| Compound | Symmetry | Case | Method | Remark | Mean Fermi velocity [×10⁵ m/s] |
|---|---|---|---|---|---|
| C14 Laves phase KAg2 | - | r2SCAN structure | DFT-PBEsol | - | 8.62 |
| Y3WB7 | Cmcm | r2SCAN structure, axes a < c < b | DFT-PBEsol | - | 3.05 |
| ε-NiIn | P6/mmm, hexagonal | r2SCAN structure | DFT-PBEsol | - | 6.79 |
| hexagonal YRh3 | P6_3/mmc, hexagonal | r2SCAN structure | DFT-PBEsol | - | 3.40 |
| monoclinic PtIn | C2/m, monoclinic | r2SCAN structure, axes b < c < a | DFT-PBEsol | - | 7.35 |
| tetragonal Y2Ni2In | P4/mbm, tetragonal | r2SCAN structure | r²SCAN + spin-orbit coupling | - | 4.42 |
| MgZn2-type ScOs2 | - | r2SCAN structure | r²SCAN + spin-orbit coupling | - | 2.98 |
| orthorhombic Rh5Ge3 | Pbam, orthorhombic | r2SCAN structure, axes c < a < b | r²SCAN + spin-orbit coupling | - | 2.49 |
| θ-copper dialuminide | - | r2SCAN structure | DFT (r2SCAN) | - | 12.1 |
| rock-salt HfN | Fm-3m | r2SCAN structure | DFT-PBEsol | - | 11.3 |
| hexagonal ScIr3B4 | P6_3/m, hexagonal | r2SCAN structure | DFT (r2SCAN) | - | 4.38 |
| hexagonal LuAuSi | P-6m2, hexagonal | r2SCAN structure | hybrid DFT (HSE06) | - | 7.32 |
| cubic Laves phase LaRh2 | - | r2SCAN structure | r²SCAN + spin-orbit coupling | - | 4.69 |
| cubic platinum(II,IV) oxide | Pm-3n, cubic | r2SCAN structure | LAK | - | 3.85 |
| α-Ti2Be17 | - | r2SCAN structure | DFT (r2SCAN) | - | 5.48 |
| Cr3Si-type Nb3Pt | - | r2SCAN structure | r²SCAN + spin-orbit coupling | the lattice has imaginary phonons at 295 K in one or more functionals | 1.91 |
| monoclinic La2C2Cl | C2/c, monoclinic | r2SCAN structure, axes b < c < a | r²SCAN + spin-orbit coupling | - | 6.34 |
| tetragonal hafnium silicon selenide | P4/nmm, tetragonal | r2SCAN structure | r²SCAN + spin-orbit coupling | - | 7.64 |
| orthorhombic YNiSi3 | Cmmm, orthorhombic | r2SCAN structure, axes a < c < b | DFT-PBEsol | - | 6.86 |
| HfCuSi | Pnma | r2SCAN structure, axes b < a < c | hybrid DFT (HSE06) | - | 5.06 |
| ZrNiGa | P-62m | r2SCAN structure | hybrid DFT (HSE06) | - | 5.34 |
| hexagonal NaHg2 | P6/mmm, hexagonal | r2SCAN structure | r²SCAN + spin-orbit coupling | the lattice has imaginary phonons at 295 K in one or more functionals | 10.7 |
| LaCu2Ge2 | I4/mmm | r2SCAN structure | r²SCAN + spin-orbit coupling | - | 8.00 |
| IrPdB | Fdd2 | r2SCAN structure, axes c < a < b | DFT-PBEsol | - | 3.61 |